Q: What does LC-ωPBE-D3(BJ)/SMD//B3LYP-D4 give for aqueous OH⁻-mediated cleavage of Si-B in SiF3-BH3⁻, a cluster mimicking B-doped silicon (3 further explicit waters, etchant at 1 mol/L, associative path) (remark: this method missed its lab check; continuum solvation is poor at so high a charge)?
A: The Int3 adduct free energy vs. free reactants (25 °C) is 3.8 kJ mol⁻¹ and the G(product complex) − G(separated reactants) at 25 °C is -100.2 kJ mol⁻¹.

Task: estimate the PBE0-D3(BJ)/SMD//B3LYP-D4 result for the aqueous cleavage of the Ti-O bond of Ti(OH)F2-OTi(OH)3 (a cluster model of TiO2) by H2O2 (keeping its O-O bond) (3 further explicit waters, etchant at 1 mol/L, a path on which the metal first binds the new group) (remark: this method missed its lab check; includes the metal's uptake of water; the metal may hold too few waters; forms with a further bridge, which can be much lower, were left out).
Answer: Gibbs energy ΔG at 25 °C of the third intermediate referenced to the separated reactants (uncleaved bond, new ligand other than water at the metal centre) -41.4 kJ mol⁻¹, ΔG(isolated reactants → Ti–O cleavage TS4) at 25 °C 3.1 kJ mol⁻¹ and G(product complex) − G(separated reactants) at 25 °C -22.5 kJ mol⁻¹

Q: What does ωB97M-V/C-PCM//B3LYP-D4 give for the aqueous cleavage of the Zr-O bond of Zr(OH)3-OZr(OH)3 (a cluster model of ZrO2) by HF2⁻ (1 further explicit water, etchant at 1 mol/L, a path on which the metal first binds the new group) (remark: this method missed its lab check; includes the metal's uptake of water; the metal may hold too few waters; with so few waters the separated reactants lie too high, so the etchant seems too reactive; forms with a further bridge, which can be much lower, were left out)?
A: The Gibbs energy ΔG at 25 °C of the third intermediate referenced to the separated reactants (uncleaved bond, new ligand other than water at the metal centre) is -169.9 kJ mol⁻¹ and the G(product complex) − G(separated reactants) at 25 °C is -106.2 kJ mol⁻¹.

Task: estimate the ωB97M-V/C-PCM//B3LYP-D4 result for the Si-O bond-breaking step in wet etching of Al silicate by aqueous H3PO4 (cluster model SiF3-OAl(OH)2(H2O)) (3 further explicit waters, etchant at 1 mol/L, associative path) (remark: this method missed its lab check; includes the metal's uptake of water; the metal may hold too few waters; forms with a further bridge, which can be much lower, were left out).
Answer: Int3 adduct free energy vs. free reactants (25 °C) -16.9 kJ mol⁻¹, relative Gibbs energy of TS4 (hydrogen transfer, 25 °C, separated reactants taken as zero) 1.6 kJ mol⁻¹, ΔG(INT4) vs. separated reactants (adduct, 25 °C) -19.4 kJ mol⁻¹, ΔG(TS5) relative to the separated reactants, Si-O bond breaking with H transfer, 25 °C 19.5 kJ mol⁻¹ and G(product complex) − G(separated reactants) at 25 °C -10.3 kJ mol⁻¹

Task: estimate the LC-ωPBE-D3(BJ)/SMD//B3LYP-D4 result for the aqueous cleavage of the Si-Si bond of SiF2-Si on an edge of a ten-atom cage cut from silicon and capped with H, as on a (100) face (a cluster model of silicon) by water (helped by NH3) (3 further explicit waters, etchant at 1 mol/L, associative path) (remark: this method missed its lab check).
Answer: G(Int3) − G(separated reactants) at 25 °C (Int3: bond cleaved, new group on the centre) 13.7 kJ mol⁻¹, relative Gibbs energy of TS4 (hydrogen transfer, 25 °C, separated reactants taken as zero) 15.3 kJ mol⁻¹ and G(product complex) − G(separated reactants) at 25 °C -85.7 kJ mol⁻¹

Task: estimate the PBE0-D3(BJ)/SMD//B3LYP-D4 result for HF/H3PO4 attack on the Si–N bond of Si(OSiH3)2(NH2)–NHSiH3 (SiON cluster model) in water (3 further explicit waters, etchant at 1 mol/L, its parts already together, associative path) (remark: this method missed its lab check).
Answer: Int3 adduct free energy vs. free reactants (25 °C) -67.9 kJ mol⁻¹, ΔG(isolated reactants → Si–O cleavage TS4) at 25 °C -13.4 kJ mol⁻¹, ΔG(INT4) vs. separated reactants (adduct, 25 °C) -26.7 kJ mol⁻¹, Gibbs energy of the fifth transition state relative to the separated reactants (Si-O forms, 25 °C) 3.2 kJ/mol, Gibbs free energy of the fifth intermediate (adduct) relative to the separated reactants at 25 °C -41.2 kJ mol⁻¹ and Gibbs free energy change ΔG from the free reactants to the 6th intermediate (adduct) at 25 °C -51.2 kJ mol⁻¹

Task: estimate the ωB97M-V/C-PCM//B3LYP-D4 result for the aqueous cleavage of the Si-N bond of Si(NHSiH3)(NH2)2-NHSiH3 (a cluster model of silicon nitride) by water (3 further explicit waters, in pure water, associative path) (remark: this method missed its lab check).
Answer: Int3 adduct free energy vs. free reactants (25 °C) 55.6 kJ mol⁻¹

Q: What does ωB97M-V/C-PCM//B3LYP-D4 give for the aqueous-phase reaction of H2O2 with the gallium silicate model cluster Ga(OH)2(H2O)–OSi(OH)3 that breaks the Ga–O bond but preserves the O–O bond (3 further explicit waters, etchant at 1 mol/L, a path on which the metal first binds the new group) (remark: this method missed its lab check; includes the metal's uptake of water; the metal may hold too few waters; forms with a further bridge, which can be much lower, were left out)?
A: The Gibbs energy ΔG at 25 °C of the third intermediate referenced to the separated reactants (uncleaved bond, new ligand other than water at the metal centre) is 9.5 kJ mol⁻¹, the ΔG(isolated reactants → Ga–O cleavage TS4) at 25 °C is 32.6 kJ mol⁻¹ and the G(product complex) − G(separated reactants) at 25 °C is 13.5 kJ mol⁻¹.

Task: estimate the LC-ωPBE-D3(BJ)/SMD//B3LYP-D4 result for Ti–N bond scission in TiF3-NHTi(OH)3 (oxidized Ti nitride surface cluster) by aqueous H2O2 with retention of the O–O bond (3 further explicit waters, etchant at 1 mol/L, a path on which the metal first binds the new group) (remark: this method missed its lab check; includes the metal's uptake of water; the metal may hold too few waters; forms with a further bridge, which can be much lower, were left out).
Answer: Gibbs energy ΔG at 25 °C of the third intermediate referenced to the separated reactants (uncleaved bond, new ligand other than water at the metal centre) -98.3 kJ mol⁻¹, ΔG(isolated reactants → Ti–N cleavage TS4) at 25 °C -76.7 kJ mol⁻¹ and G(product complex) − G(separated reactants) at 25 °C -172.9 kJ mol⁻¹

Q: What does DLPNO-CCSD(T)/CBS//B3LYP-D4 plus ωB97M-V/SMD solvation give for H3O⁺-assisted hydrolysis of SiF3–NHBH2 (a cluster mimicking SiBN) at the Si–N bond in water (3 further explicit waters, etchant at 1 mol/L, associative path) (remark: this method missed its lab check; probably too high, as the hydronium must stay beside the bond)?
A: The Int3 adduct free energy vs. free reactants (25 °C) is 48.3 kJ mol⁻¹, the free energy of the fourth transition state (Si–N bond breaking with hydrogen transfer) with respect to the isolated reactants at 25 °C is 86.7 kJ mol⁻¹ and the G(product complex) − G(separated reactants) at 25 °C is 8.9 kJ mol⁻¹.

Task: estimate the ωB97M-V/SMD//B3LYP-D4 result for the cleavage of the Si–N bond in the silicon nitride model cluster Si(NH2)(OH)2-NHSiH3 by aqueous HF2⁻ in the presence of NH4⁺ (3 further explicit waters, etchant at 1 mol/L, its parts already together, associative path) (remark: this method missed its lab check).
Answer: Int3 adduct free energy vs. free reactants (25 °C) 4.0 kJ mol⁻¹, ΔG(isolated reactants → Si–N cleavage TS4) at 25 °C 8.1 kJ mol⁻¹ and G(product complex) − G(separated reactants) at 25 °C -57.0 kJ mol⁻¹

Task: estimate the DLPNO-CCSD(T)/CBS//B3LYP-D4 plus ωB97M-V/SMD solvation result for the silicon nitride wet-etch step in which two HF molecules cleave the Si-N bond of the model cluster Si(NH2)(OH)2-NH2 in water (3 further explicit waters, etchant at 1 mol/L, its parts already together, associative path) (remark: this method missed its lab check).
Answer: Int3 adduct free energy vs. free reactants (25 °C) -120.5 kJ mol⁻¹, ΔG(isolated reactants → Si–N cleavage TS4) at 25 °C -80.1 kJ mol⁻¹ and G(product complex) − G(separated reactants) at 25 °C -124.4 kJ mol⁻¹